Simulation summary

1. ZrHfC2 [I4_1/amd, no. 141]: PBEsol formation energy -0.97 eV/atom
2. cubic perovskite cesium strontium chloride: PBEsol+D3 formation energy -2.48 eV/atom
3. GaAl3P4 [P-43m, no. 215]: PBEsol formation energy -0.53 eV/atom
4. Ti2ZrHfN4 [P4mm, no. 99]: r²SCAN+SOC (remark: doubtful: it includes the strain energy of another functional's geometry) formation energy -1.89 eV/atom